Computed values

Crystal & System & Theory & Remark & Forward activation barrier from the adsorbed reactant [eV] \\
\hline
reaction Rh(EtCp)(cod)* → Rh(cod)* + (EtCp)* on Rh(100) & cod: 1,5-cyclooctadiene & optB88-vdW//rev-vdW-DF2 & the same calculation in rev-vdW-DF2 missed its lab check; an adsorbed state has a lower form, perhaps behind a barrier; only an estimate, as no saddle converged & 0.36 \\